Computed values

r²SCAN on r²SCAN+rVV10 geometries predicts that a surface In atom (bonded to 6 O; 1.7 Å below the adsorbate-free surface's top heavy atom) beside reacted HCl (split into Cl (on In) and H (on O)) on hydroxylated bixbyite In2O3(111), with 3.4 bridging OH per nm² (coverage 0.56 per nm²) (remark: other products may be lower) has a ground-state partial charge on In from Bader analysis of 1.93 e and a Bader charge of In with the core hole (hole charge included) of 2.36 e.